With PBE, we obtain for Ba3La2Ge3 (P63/mcm) a theoretical energy gap of 0.00 eV.